We ran PBEsol on HSE06 geometries on the rhodium interstitial in Si (charge 0, spin 1/2, about C2v symmetry, nucleus: Si with 4 Si at 2.36 Å, 6.05 Å from the atom with the most spin, mean of 4 alike) (remark: not a gapped ground state in this method; sensitive to the k-mesh; the isotropic part lacks core polarization) and found that its isotropic hyperfine constant a(²⁹Si) is -2.44 MHz and its anisotropic HF interaction constant b for ²⁹Si (defined by A∥ = a + 2b) is -0.81 MHz.